DFT results

Crystal  Space group  Functional  Result
tetragonal ScHfRhZn  P4mm, no. 99  r²SCAN  total DOS at the Fermi energy calculated with SOC 0.75 per eV per atom; spin-orbit-corrected cohesive energy E_coh 4.84 eV/atom
orthorhombic KRhUS3  Cmcm, no. 63  r²SCAN  total DOS at the Fermi energy calculated with SOC 0.39 per eV per atom
orthorhombic Ir5Ga6  Immm, no. 71  r²SCAN  total DOS at the Fermi energy calculated with SOC 0.32 per eV per atom
orthorhombic BaAuBi3  Pmn2_1, no. 31  r²SCAN+rVV10  total DOS at the Fermi energy calculated with SOC 0.43 per eV per atom